{"compound": "ZrTi4N5", "space_group": "I4/m", "method": "PBEsol", "near-Fermi-level density of states (DOS, window half-width ≈ 0.2 eV) [states/eV per atom]": 0.404}
{"compound": "Cr3Co3Bi2", "space_group": "P-6m2", "method": "PBE", "near-Fermi-level density of states (DOS, window half-width ≈ 0.2 eV) [states/eV per atom]": 1.062, "electron spin polarization in an energy window around EF [%]": -23.72, "largest atomic spin magnetic moment [Bohr magnetons]": 0.894}
{"compound": "Ag2Al3", "space_group": "P-3m1", "method": "r²SCAN", "near-Fermi-level density of states (DOS, window half-width ≈ 0.2 eV) [states/eV per atom]": 0.260}
{"compound": "HfZrTi2Si4", "space_group": "Pmmm", "system": "under 12 GPa", "method": "PBEsol", "near-Fermi-level density of states (DOS, window half-width ≈ 0.2 eV) [states/eV per atom]": 0.484}
{"compound": "CoAgAl2", "space_group": "P4/mmm", "method": "PBEsol", "near-Fermi-level density of states (DOS, window half-width ≈ 0.2 eV) [states/eV per atom]": 0.352, "average electron speed at the Fermi level [10⁵ m/s]": 5.802, "electron spin polarization in an energy window around EF [%]": 2.10, "G_Hill [GPa]": 64.19, "modulus of elasticity (Hill average) [GPa]": 166.7, "elastic stiffness coefficient c11 [GPa]": 243.2}
{"compound": "epsilon-Hf3N2", "method": "LDA (VWN)+SOC", "near-Fermi-level density of states (DOS, window half-width ≈ 0.2 eV) [states/eV per atom]": 0.334}
{"compound": "W6PtAl", "space_group": "Pm-3", "system": "(001) in-plane biaxial strain of +1.5%", "method": "PBE", "near-Fermi-level density of states (DOS, window half-width ≈ 0.2 eV) [states/eV per atom]": 0.448, "elastic strain energy [meV per atom]": 13.13, "mean biaxial stress (tension positive) [GPa]": 8.741}
{"compound": "Sn3Pb2Si", "space_group": "P3m1", "system": "with the lattice vectors of Sn3Ge2Si", "method": "PBEsol", "near-Fermi-level density of states (DOS, window half-width ≈ 0.2 eV) [states/eV per atom]": 0.140}
{"compound": "Ir2PtNiSi4", "space_group": "Pm", "system": "-3% biaxial strain in the (001) plane", "method": "PBEsol", "near-Fermi-level density of states (DOS, window half-width ≈ 0.2 eV) [states/eV per atom]": 0.206, "elastic strain energy [meV per atom]": 30.75, "mean biaxial stress (tension positive) [GPa]": -12.15}
{"compound": "ZrMoN2", "space_group": "P-3m1", "system": "with the lattice vectors of NbMoN2", "method": "r²SCAN", "near-Fermi-level density of states (DOS, window half-width ≈ 0.2 eV) [states/eV per atom]": 0.263}
{"compound": "Sr2ZrRuO6", "space_group": "I4/m", "system": "+4.5% equibiaxial strain in (001), other strain components zero", "method": "r²SCAN", "near-Fermi-level density of states (DOS, window half-width ≈ 0.2 eV) [states/eV per atom]": 0.253, "electron spin polarization in an energy window around EF [%]": -100, "largest atomic spin magnetic moment [Bohr magnetons]": 1.482, "elastic strain energy [meV per atom]": 55.59, "mean biaxial stress (tension positive) [GPa]": 13.69}
{"compound": "WNbS2Se2", "space_group": "P3m1", "system": "(0001) in-plane biaxial strain of +3%", "method": "r²SCAN+rVV10", "near-Fermi-level density of states (DOS, window half-width ≈ 0.2 eV) [states/eV per atom]": 0.482}